DFT results

At the r2SCAN level, the (010) surface of La<sub>3</sub>Ni<sub>4</sub>Al<sub>2</sub> (C2/m, monoclinic) (La<sub>3</sub>Ni<sub>4</sub>Al<sub>2</sub>-terminated, with La<sub>3</sub>Ni<sub>4</sub>Al<sub>2</sub> beneath) shows an outer atoms move out from slab middle (La) of 0.16 Å and an outer atoms move out from slab middle (Al) of -0.04 Å.

At the r2SCAN level, the (10-14) surface of ilmenite cadmium metastannate (O-terminated, with 2 O beneath) shows an outer atoms move out from slab middle (O) of -0.05 Å.

According to r2SCAN with HSE06 band edges, indium at the cadmium position (In<sub>Cd</sub>) in Na<sub>14</sub>Cd<sub>2</sub>O<sub>9</sub> (P-3, trigonal) (under the most favorable growth conditions for the defect) has a formation energy with Fermi level at valence band top (charge +1) of -1.97 eV and a formation energy with Fermi level at valence band top (charge 0) of 0.82 eV.

According to r2SCAN, orthorhombic Ca<sub>3</sub>AsN has a formation energy of -1.3 eV per atom.

At the r2SCAN+rVV10 with HSE06 band edges level, tin at the bismuth position (Sn<sub>Bi</sub>) in BiIn<sub>3</sub>Te<sub>6</sub> (P2<sub>1</sub>/m, monoclinic) (under the most favorable growth conditions for the defect) (remark: further charges may be stable) shows a formation energy with Fermi level at valence band top (charge -1) of -0.01 eV.

At the r2SCAN with HSE06 band edges level, carbon at the arsenic position (C<sub>As</sub>) in CuPt-ordered Ga<sub>2</sub>AsP (R3m, rhombohedral) (under the most favorable growth conditions for the defect) shows a formation energy with Fermi level in mid gap of 1.14 eV.

According to r2SCAN, a neutral vacancy on the niobium sublattice (V<sub>Nb</sub>) in Nb<sub>3</sub>AlC<sub>2</sub> (P6<sub>3</sub>/mmc, hexagonal) (4f position, fractional coordinates 1/3, 2/3, 0.13, niobium-rich environment) has a formation energy of 4.1 eV.

At the r2SCAN level, the (01-15) surface of delafossite copper gallium oxide (R-3m, rhombohedral) (terminated by half a layer of Cu, with O beneath) shows a surface energy of 1.3 J/m².

At the r2SCAN+rVV10 with HSE06 band edges level, N substituting for Te in Cu2HgSnTe2Se2 (C2, monoclinic) (defect formation energy minimized over growth conditions) shows a formation energy with Fermi level at valence band top (charge 0) of 3.33 eV and a formation energy with Fermi level at valence band top (charge -1) of 3.38 eV.

According to r2SCAN with HSE06 band edges, Pr vacancy in Pr2O2Te (I4/mmm) (remark: further charges may be stable) has a unpaired electrons outside 4f shells (charge -2) of 1 and a unpaired electrons outside 4f shells (charge -3) of 0.00.

According to r2SCAN with HSE06 band edges, a vacancy on the silver sublattice (V<sub>Ag</sub>) in Ag<sub>2</sub>HgGeS<sub>4</sub> (I-42m, tetragonal) (remark: further charges may be stable) has a transition level above valence band (+1/-1) of 0.10 eV and a transition level below conduction band (+1/-1) of 1.12 eV.

According to r2SCAN with HSE06 band edges, Mg on Cu's site in 3R beta-CuSCN (R3m) (in equilibrium with the phases into which the crystal would decompose) (remark: further charges may be stable) has a formation energy with Fermi level at valence band top (charge +1) of 0.43 eV and a formation energy with Fermi level at valence band top (charge -1) of 3.08 eV.

At the r2SCAN level, the (110) surface of scheelite-type potassium pertechnetate (O-terminated, with O beneath) shows a surface energy of 0.2 J/m².

According to r2SCAN, the (110) surface of SrO2 (C2/c) (ending in O over Sr, from the bulk band edges) has an ionization potential of 5.3 eV.

At the r2SCAN level, a (001)-oriented surface of Ca2NiRuO6 (C2/m, No. 12) (O termination above Ca, from the bulk band edges) shows an ionization potential of 4.7 eV.

According to HSE06, the (001) surface of Ge<sub>7</sub>Si<sub>25</sub> (P1, triclinic) (Ge<sub>3</sub>Si-terminated, with 4 Si beneath, from the bulk band edges) has an electron affinity of 4.0 eV.